Calculated properties

crystal	space group	method	result	experiment
monoclinic Sn2KCsO3	Cm	r2SCAN meta-GGA	calculated band gap 1.51 eV	-
tetragonal PbCsClF2	P4mm	GGA-PBEsol	cell volume per atom 27.1 Å³ per atom	-
β-InSe	P63/mmc	r²SCAN+rVV10	density 5.44 g/cm³; E_compound − E_competing phases -41 meV atom⁻¹; cohesive energy per atom 3.33 eV/atom	density = 5.55 g/cm³ (hexagonal)
hexagonal Ga3Mo2Zr3B	P63/mcm	a learned potential, Reuss's bound at 300 K, on a structure that the potential relaxed and DFT didn't	KR (300 K, MLIP) 158.5 GPa	-